DFT results

[r2SCAN+rVV10] trigonal In13P11S3 in #143, (11-20)-oriented surface: surface energy = 0.8 J/m2
[r2SCAN+rVV10] ScNbF7 in Fmmm: formation energy = -3.7 eV/atom